DFT results

Q: What does r2SCAN+DMFT on the frontier bands at 600 K give for cubic BaMoO3 (bands: r2scan, kelvin: 600)?
A: The instantaneous local moment along one axis by DMFT on the frontier bands is 1.49 μB.